{"compound": "Si(111), with one H on each top Si atom", "system": "etch step (*Si)GeCl3 + H2O(g) → *SiH + GeCl3(OH)(g) (H2O breaking the last Ge-Si back bond), 1.15 nm² cell", "method": "r2SCAN+rVV10", "Ge-O distance at the transition state (a bond that the reaction forms) [Å]": 1.91, "Si-H distance at the transition state (a bond that the reaction forms) [Å]": 1.91, "scissile O–H bond length in the transition structure [angstrom]": 1.13, "scissile Ge–Si bond length in the transition structure [angstrom]": 3.34, "TS imaginary frequency (lower bound) [cm^-1]": 840}
{"compound": "Ge(100)-(2×1):H with one H on each dimer atom", "system": "etch step (*Ge)2(*GeH)GeH + H2O(g) → (*Ge)(*GeH)GeH(OH) + *GeH (H2O breaking the Ge-Ge back bond), surface unit cell of 1.28 nm²", "method": "r2SCAN+rVV10", "Ge-O separation at the saddle point (bond formed in the reaction) [angstrom]": 1.94, "Ge-H separation at the saddle point (bond formed in the reaction) [angstrom]": 1.84, "O-H separation at the saddle point (bond broken in the reaction) [angstrom]": 1.18, "Ge···Ge separation in the transition state, a bond that is broken [angstrom]": 3.50, "lower bound on the magnitude of the transition-state imaginary frequency [cm^-1]": 555}